First-principles data

LAK on r²SCAN geometries gives an O atom (bonded to 1 In and 2 Ga; 2.63 Å from the defect) at an O vacancy holding one H (charge +1; as H on metal; the missing O was bonded to 2 In and 2 Ga; nearest metals Ga at 1.9 Å, In at 2.2 Å, Ga at 2.6 Å, In at 2.8 Å and In at 3.5 Å) in amorphous InGaZnO4 quenched at 270 K/ps (remark: such values missed their lab check; a learned potential made the glass) a ¹⁷O quadrupolar coupling constant C_Q of 4.42 MHz.